DFT results

When the reaction MoH2(Cp)* → MoH(Cp)* + H* on Mo(111) is calculated with optB88-vdW//rev-vdW-DF2 (remark: the same calculation in rev-vdW-DF2 missed its lab check), the activation barrier from the adsorbed reactant is 0.12 eV. We ran RPBE//rev-vdW-DF2 on *Ru(C2H5) → *Ru(CH3CH) + *H over Ru(0001) and found that its activation barrier from the adsorbed reactant is 0.71 eV.